[r2SCAN+rVV10] Sr8O7 (#225): mean atomic volume = 18.7 Å³/atom
[DFT-r2SCAN] CaMgPd (#62): mean atomic volume = 22.4 Å³/atom